compound & symmetry & case & experiment & method & calculated smallest direct gap [eV] \\
\hline
LiBr & P6₃/mmc & -2% biaxial strain parallel to (101̄0) & unstrained LiBr (rock salt, Fm-3m): band gap 7.6 eV (mostly low-temperature values) & PBE0 & 6.866 \\
GaAl₇P₈ & Pm & uniaxial [010] strain of -2% & - & LAK & 2.695 \\
SrZrO₃ & Amm2 & - & - & LAK & 4.438 \\
NaInH₄ & R3̄m & - & - & MS2 & 2.098 \\